With r²SCAN+U+rVV10, we obtain for V₂InCl₆ (P-31m) a ⟨q_Bader⟩(In) of 1.20 e, a ⟨q_Bader⟩(V) of 1.49 e and a ⟨q_Bader⟩(Cl) of -0.70 e. With r2SCAN, we obtain for ZnTl₂CsF₅ (I4/mcm) a ⟨q_Bader⟩(Cs) of 0.91 e, a ⟨q_Bader⟩(Tl) of 0.86 e, a ⟨q_Bader⟩(Zn) of 1.43 e and a ⟨q_Bader⟩(F) of -0.81 e. Calculations on MoZr₆Te₂ (P-62m) with r2SCAN yield a ⟨q_Bader⟩(Zr) of 0.90 e, a ⟨q_Bader⟩(Mo) of -2.08 e and a ⟨q_Bader⟩(Te) of -1.66 e. Calculations on BaIn2SnBr6 (R3) with r²SCAN+rVV10 yield a ⟨q_Bader⟩(Ba) of 1.55 e, a ⟨q_Bader⟩(In) of 0.71 e, a ⟨q_Bader⟩(Sn) of 1.20 e and a ⟨q_Bader⟩(Br) of -0.69 e. With r²SCAN+rVV10, we obtain for C₁₆H₁₂Cl₄N₂ (P2₁/c) a ⟨q_Bader⟩(C) of 0.16 e, a ⟨q_Bader⟩(H) of 0.07 e, a ⟨q_Bader⟩(N) of -1.25 e and a ⟨q_Bader⟩(Cl) of -0.23 e. Calculations on HgCuAgGeS₄ (I-4) with r2SCAN yield a ⟨q_Bader⟩(Ag) of 0.43 e, a ⟨q_Bader⟩(Cu) of 0.56 e, a ⟨q_Bader⟩(Hg) of 0.61 e, a ⟨q_Bader⟩(Ge) of 1.38 e and a ⟨q_Bader⟩(S) of -0.74 e. Calculations on PtPd₃Fe₄ (Pmma) with r2SCAN yield a ⟨q_Bader⟩(Fe) of 0.63 e, a ⟨q_Bader⟩(Pd) of -0.53 e and a ⟨q_Bader⟩(Pt) of -0.95 e. Calculations on La₆Sb₄O₁₂Se₃ (Fd-3m) with r2SCAN yield a ⟨q_Bader⟩(La) of 2.15 e, a ⟨q_Bader⟩(Sb) of 1.74 e, a ⟨q_Bader⟩(O) of -1.36 e and a ⟨q_Bader⟩(Se) of -1.19 e. Calculations on LaWGe3 (P63/mmc) with r2SCAN yield a ⟨q_Bader⟩(La) of 1.53 e, a ⟨q_Bader⟩(W) of 0.35 e and a ⟨q_Bader⟩(Ge) of -0.63 e. Calculations on Sr3V2S8 (R-3m) with r2SCAN yield a ⟨q_Bader⟩(Sr) of 1.61 e, a ⟨q_Bader⟩(V) of 1.63 e and a ⟨q_Bader⟩(S) of -1.01 e. With r²SCAN+rVV10, we obtain for Tl₂CsTeSe (P2₁/m) a ⟨q_Bader⟩(Cs) of 0.77 e, a ⟨q_Bader⟩(Tl) of 0.42 e, a ⟨q_Bader⟩(Te) of -0.66 e and a ⟨q_Bader⟩(Se) of -0.95 e. Calculations on Eu₂H₂BrCl (P4mm) with r2SCAN yield a ⟨q_Bader⟩(Eu) of 1.50 e, a ⟨q_Bader⟩(H) of -0.70 e, a ⟨q_Bader⟩(Br) of -0.78 e and a ⟨q_Bader⟩(Cl) of -0.82 e.